Calculations on wurtzite cadmium telluride (P6₃mc) with SCAN yield an effective mass of electrons of 0.08 m_0. In the lab, CdTe (zincblende, F-43m) shows an electron mass of 0.11 m_e (300 K). With DFT-r2SCAN, we obtain for Fe₃Pd₄Pt (I4/mmm) (constrained to the Fe₃Co₄Pt lattice) a magnetic moment per atom of 1.4 Bohr magnetons per atom. With DFT-PBEsol, we obtain for Ge3As4 (I-43d) (+1.6% biaxial strain in the (001) plane) a V/N of 22 Å³/atom. Calculations on a two-dimensional structure of CoCrS₂Br₂ with AM05 yield a vacuum work function of 5.3 eV. Calculations on InGaPAs (P-4m2) (-3.6% biaxial strain in the (110) plane, other dimensions held) with DFT-PBE yield a strain energy per atom of 30.39 meV atom⁻¹ and an average in-plane stress (tensile positive) of -5.864 GPa. Calculations on YIn₂AlN₄ (I4/mmm) with DFT-PBE yield a V/N of 13 Å³/atom. With DFT-PBE, we obtain for Fe2CoNi (P4/mmm) (-2.25% uniaxial strain along [100]) a computed bandgap energy of 0.0 eV. Calculations on CaCoNiSb2 (I-4m2) with DFT-r2SCAN yield a magnetic moment per atom of 0.3 Bohr magnetons per atom.